At the optB88-vdW//rev-vdW-DF2 level, the reaction Ir(C2H4)2(acac)* → Ir(C2H4)2* + acac* on Ir(111) precovered with 15.5 Zn per nm² (1.61 nm² cell, acac: acetylacetonate) (remark: the same calculation in rev-vdW-DF2 missed its lab check on clean surfaces' barriers; the barrier may be far too high, as the path may not begin at the reactant's lowest pose; the saddle is mainly another motion than the bond's breaking; it binds differently on the clean surface) shows a transition-state energy relative to that on the clean surface, both referenced to the gas phase of 1.65 eV.
At the RPBE//rev-vdW-DF2 level, the elementary step Al(CH3)2Cl* → Al(CH3)Cl* + CH3* on the Al-terminated θ-CuAl2(001) slab bearing 2.2 OCH(CH3)CH2N(CH3)2 groups per nm² (1.83 nm² cell, dmap: 1-dimethylamino-2-propoxide) (remark: the surface itself rearranges; the layer rearranges into a higher form than its reference, and a lower one may exist; getting through the layer probably has a higher barrier; it binds differently on the clean surface; the clean surface's cell may differ in width) shows a transition-state energy relative to that on the clean surface, both referenced to the gas phase of 0.55 eV.
At the r2SCAN+rVV10//rev-vdW-DF2 level, the reaction Ir(CO)2* → Ir(CO)* + CO* on Si-terminated IrSi(011) (axes b < a < c) precovered with 15.3 Si per nm² (1.57 nm² cell) (remark: the same calculation in rev-vdW-DF2 missed its lab check on clean surfaces' barriers; the barrier may be too high, as the path starts above the reactants' lowest state; the surface itself rearranges; the layer is metastable; the clean surface was searched harder than the layer) shows a transition-state energy relative to that on the clean surface, both referenced to the gas phase of -0.92 eV.
At the RPBE//rev-vdW-DF2 level, the reaction RhCp(CO)2* → Rh(CO)2* + (Cp)* on Rh(211) precovered with 1.7 (Cp) per nm² (1.78 nm² cell) (remark: the layer rearranges into a higher form than its reference, and a lower one may exist; the search may have missed a lower arrangement of the layer; the clean surface's value is doubtful) shows a transition-state energy relative to that on the clean surface, both referenced to the gas phase of 1.53 eV.
At the RPBE//rev-vdW-DF2 level, the reaction MoH2Cp2* + H* → MoHCp2* + H2* on Si-terminated tetragonal MoSi2(112) precovered with 7.3 H per nm² (1.65 nm² cell) (remark: the clean surface's value is doubtful; the clean surface's cell may differ in width) shows a transition-state energy relative to that on the clean surface, both referenced to the gas phase of 0.50 eV.
According to rev-vdW-DF2, the reaction Mo(CH2CHCH2)4* → Mo(CH2CHCH2)3* + CH2CHCH2* on Mo(110) precovered with 9.1 NH per nm² (1.75 nm² cell) (remark: this method missed its lab check on clean surfaces' barriers; the layer has a lower arrangement that the search missed; it binds differently on the clean surface) has a transition-state energy relative to that on the clean surface, both referenced to the gas phase of 0.97 eV.
According to r2SCAN+rVV10//rev-vdW-DF2, the elementary step H2* → 2 H* on the Si-terminated (10-12) surface of TaSi2 bearing 5.2 preadsorbed Cl per nm² (slab area 1.53 × 10⁻¹⁴ cm² per cell) (remark: the same calculation in rev-vdW-DF2 missed its lab check on clean surfaces' barriers; the clean surface's value is doubtful; it binds differently on the clean surface) has a transition-state energy relative to that on the clean surface, both referenced to the gas phase of -0.39 eV.
According to optB88-vdW//rev-vdW-DF2, the reaction SiH3CH3* → CH3* + SiH3* on Si-terminated C54-TiSi2(111) precovered with 8.8 Br per nm² (slab area 1.36 × 10⁻¹⁴ cm² per cell) (remark: the same calculation in rev-vdW-DF2 missed its lab check on clean surfaces' barriers; the layer has a lower arrangement that the search missed; the surface itself rearranges; the search may have missed a lower arrangement of the layer; may include a further rebuilding of the surface; the layer is metastable; only an estimate, as no saddle converged; it binds differently on the clean surface) has a transition-state energy relative to that on the clean surface, both referenced to the gas phase of 1.56 eV.
According to r2SCAN+rVV10//rev-vdW-DF2, the reaction WOCl4* → WCl4* + O* on Si-terminated tetragonal WSi2(112) precovered with 7.2 H per nm² (1.24 nm² cell) (remark: the same calculation in rev-vdW-DF2 missed its lab check on clean surfaces' barriers; the layer rearranges into a higher form than its reference, and a lower one may exist; the clean surface was searched harder than the layer; DFT didn't follow the whole path; it binds differently on the clean surface) has a transition-state energy relative to that on the clean surface, both referenced to the gas phase of 1.00 eV.
At the RPBE//rev-vdW-DF2 level, the reaction Ni(CH2CHCH2)(Cp)* → Ni(CH2CCH2)(Cp)* + H* on Si-terminated NiSi2(111) precovered with 7.8 Cl per nm² (slab area 1.15 × 10⁻¹⁴ cm² per cell) (remark: the surface itself rearranges; the layer rearranges into a higher form than its reference, and a lower one may exist; it binds differently on the clean surface; the clean surface's value is doubtful) shows a transition-state energy relative to that on the clean surface, both referenced to the gas phase of 3.69 eV.
At the r2SCAN+rVV10//rev-vdW-DF2 level, the reaction Co(CH2CHCH2)(CO)3* → Co(CH2CHCH)(CO)3* + H* on Si-terminated CoSi2(111) precovered with 5.4 CH3 per nm² (1.49 nm² cell) (remark: the same calculation in rev-vdW-DF2 missed its lab check on clean surfaces' barriers; the surface itself rearranges; it binds differently on the clean surface) shows a transition-state energy relative to that on the clean surface, both referenced to the gas phase of 0.49 eV.
At the rev-vdW-DF2 level, the reaction TiCpCl3* + H* → TiCpCl2* + HCl* on Al-terminated Al3Ti(110) precovered with 17.1 H per nm² (slab area 1.4 × 10⁻¹⁴ cm² per cell) (remark: this method missed its lab check on clean surfaces' barriers; the layer rearranges into a higher form than its reference, and a lower one may exist; the search may have missed a lower arrangement of the layer; the clean surface's value is doubtful; it binds differently on the clean surface) shows a transition-state energy relative to that on the clean surface, both referenced to the gas phase of 1.47 eV.
According to optB88-vdW//rev-vdW-DF2, HCOOH* → HCOO* + H* on Ru(0001) at a p-cymene precoverage of 0.6 nm⁻² (1.59 nm² cell, cymene: p-cymene) (remark: the same calculation in rev-vdW-DF2 missed its lab check on clean surfaces' barriers; the clean surface's cell may differ in width) has a transition-state energy relative to that on the clean surface, both referenced to the gas phase of -0.04 eV.
At the r2SCAN+rVV10//rev-vdW-DF2 level, the reaction Rh(CH2CHCH2)(CO)2* → Rh(CH2CHCH2)(CO)* + CO* on Si-terminated MnP-type RhSi(011) (axes b < a < c) precovered with 7.6 I per nm² (slab area 1.58 × 10⁻¹⁴ cm² per cell) (remark: the same calculation in rev-vdW-DF2 missed its lab check on clean surfaces' barriers; it binds differently on the clean surface; the clean surface's value is doubtful) shows a transition-state energy relative to that on the clean surface, both referenced to the gas phase of 3.06 eV.
At the r2SCAN+rVV10//rev-vdW-DF2 level, SiH3CH3* → CH3* + SiH3* on CH2CHCH2-precovered (3.4 nm⁻²) Co/Si-terminated CoSi(100) (slab area 1.17 × 10⁻¹⁴ cm² per cell) (remark: the same calculation in rev-vdW-DF2 missed its lab check on clean surfaces' barriers; the layer rearranges into a higher form than its reference, and a lower one may exist; the slab's lower magnetic state isn't used; the clean surface's value is doubtful) shows a transition-state energy relative to that on the clean surface, both referenced to the gas phase of 0.68 eV.
According to optB88-vdW//rev-vdW-DF2, the reaction Ni(tmeda)Cl2* → Ni(CH3N(CH2)CH2CH2N(CH3)CH3)Cl2* + H* on Ni/Si-terminated NiSi(111) precovered with 5.2 Cl per nm² (1.54 nm² cell, tmeda: tetramethylethylenediamine) (remark: the same calculation in rev-vdW-DF2 missed its lab check on clean surfaces' barriers; the layer rearranges into a higher form than its reference, and a lower one may exist; the search may have missed a lower arrangement of the layer; it binds differently on the clean surface) has a transition-state energy relative to that on the clean surface, both referenced to the gas phase of 1.22 eV.
At the RPBE//rev-vdW-DF2 level, the reaction Si3H8* → SiH3SiHSiH3* + H* on Ru/Si-terminated CsCl-type RuSi(110) precovered with 7.2 Cl per nm² (0.97 nm² cell) (remark: the barrier may be too high, as the path starts above the reactants' lowest state; the surface itself rearranges; the clean surface was searched harder than the layer) shows a transition-state energy relative to that on the clean surface, both referenced to the gas phase of 2.44 eV.
According to rev-vdW-DF2, SiH2Cl2* ⟶ SiH2Cl* + Cl* on a 15.8 nm⁻² Si-precovered, Si-terminated PtSi(011) surface (b < a < c) (slab area 1.58 × 10⁻¹⁴ cm² per cell) (remark: this method missed its lab check on clean surfaces' barriers; the search may have missed a lower arrangement of the layer; it binds differently on the clean surface) has a transition-state energy relative to that on the clean surface, both referenced to the gas phase of 0.05 eV.
At the r2SCAN+rVV10//rev-vdW-DF2 level, the reaction AlH3(N(CH3)3)* → AlH2(N(CH3)3)* + H* on Al/Ni-terminated NiAl(110) precovered with 0.6 iPr-amd per nm² (1.64 nm² cell, iPr-amd: N,N'-diisopropylacetamidinate) (remark: the same calculation in rev-vdW-DF2 missed its lab check on clean surfaces' barriers; the clean surface's cell may differ in width) shows a transition-state energy relative to that on the clean surface, both referenced to the gas phase of 0.07 eV.
At the rev-vdW-DF2 level, the reaction C2H5* → C2H4* + H* on Al-terminated Al3Ta(110) precovered with 4.3 C2H5 per nm² (1.4 nm² cell) (remark: this method missed its lab check on clean surfaces' barriers; it binds differently on the clean surface) shows a transition-state energy relative to that on the clean surface, both referenced to the gas phase of 0.25 eV.